LaFe4P12 [Im-3], (211) surface, ending in P over Fe (out of Fe2P2), P, P and P by r²SCAN → work function 4.58 eV
half-Heusler SnAuMg (100) surface, terminated by Au over MgSn by r²SCAN → work function 4.21 eV
GaScBr$_{4}$ [C2/m] by r2SCAN+rVV10 → exfoliation energy 10.5 meV/Å², exfoliation energy 52 meV/atom, exfoliation energy from a better stacking 10.7 meV/Å², layer ionisation energy 5.95 eV
YNiGe [Pnma], (100) surface, ending in Y over NiGe by r²SCAN → outer atoms move out from slab middle (Y) -0.23 Å